First-principles data

Pt3Ag (I4/mmm) by HSE06 -> near-Fermi-level density of states (DOS, window half-width ≈ 0.4 eV) 0.801 states/eV per atom